At the DFT-PBE level, Ti3AlN4 in C2/m shows a mean density of states in a window of roughly ±0.2 eV centred on E$_{F}$ of 0.401 states/eV per atom. According to PBEsol+U, O$_{6}$Pb$_{2}$SnTi in P4mm has an atomic volume of 13 Å3/atom. At the PBE0@PBE level, GeHfO$_{8}$Si$_{2}$ in I-4m2 shows a calculated E$_{gap}$ of 3.6 eV. At the DFT (LDA) level, GaAl2Sb2As in Cm shows a calculated direct gap E$_{g}$,dir of 0.253 eV.